Calculated properties

* Si-site Ni at the (101) twin boundary in NiSi (MnP structure type), boundary-plane supercell of 1.01 nm² containing one antisite atom: r2SCAN (remark: not checked against measurements; the antisite atom relaxes over 1 Å off that site) impurity segregation energy at the most favourable site with respect to a substitutional lattice site in bulk NiSi (negative = exothermic) -0.28 eV